Q: What does RPBE give for the Σ = 9 (114) symmetric tilt boundary about [1-10] in bcc tungsten decorated with interstitial phosphorus (one P atom per 0.21 nm² of GB area, tension normal to the GB at 0 K, lateral lattice parameters fixed, 34-site bicrystal, minimum width 4.5 Å, GB spacing 13 Å) (remark: not checked against measurements)?
A: The ideal tensile strength change vs. pristine GB is -17.3 %.